Simulation summary

trigonal In3As2Sb [P-3m1], neutral In antisite on the As site (InAs), pure-element reservoirs, 24-atom supercell; mBEEF (remark: doubtful: it includes the strain energy of another functional's geometry); defect formation energy: 0.49 eV